First-principles data

At the r2SCAN meta-GGA level, OsAsP [Pbca, #61] shows a volume per atom of 16.5 Å³/atom.
According to r2SCAN meta-GGA, Sc3V7C8 [I4/m, #87] has a volume per atom of 10.9 Å³/atom.
According to r2SCAN meta-GGA, TaCo4Ga3 [Pmmn, #59] has a volume per atom of 12.3 Å³/atom.
At the r2SCAN meta-GGA level, Zn9In(CN2)10 [P1, #1] shows a volume per atom of 13.2 Å³/atom.
According to r2SCAN+U+rVV10, (VO)2(PO4)2·H2O [P-1, #2] has a volume per atom of 12.3 Å³/atom.
At the r2SCAN+rVV10 level, Sr12Ca4BiAs3Te10 [R-3m, #166] shows a volume per atom of 35.5 Å³/atom.
According to r2SCAN meta-GGA, LiNiSn [Pmmn, #59] has a volume per atom of 14.8 Å³/atom.
At the r2SCAN meta-GGA level, Rh2CoGe [Fm-3m] shows a volume per atom of 13.2 Å³/atom.
According to r2SCAN meta-GGA, AgMnPd14S16 [C2, #5] has a volume per atom of 17.8 Å³/atom.
According to r2SCAN meta-GGA, BaRuSi [P4/nmm, #129] has a volume per atom of 29.8 Å³/atom.
According to HSE06 hybrid DFT, Ra2MgH2S2 [I4/mmm, #139] has a volume per atom of 23.2 Å³/atom.
At the r2SCAN meta-GGA level, Ti2VB8 [C2/m, #12] shows a volume per atom of 8.0 Å³/atom.